crystal	symmetry	system	method	remark	maximum zone-center phonon frequency (no LO-TO splitting) [1/cm]
C8H6I4	P-1	at 4.5 GPa	r2SCAN+D3(BJ)	without LO-TO splitting	3200
monoclinic PbCuLiK$_2$O$_4$	Cm, monoclinic	-	MACE-MPA-0 (machine-learned potential)	without LO-TO splitting	522
hexagonal Al$_2$Zr	P6$_2$22, hexagonal	-	HSE	without LO-TO splitting	304
tetragonal Cu$_4$Ni$_3$Mo	P-4m2, tetragonal	-	GGA-PBEsol	without LO-TO splitting	276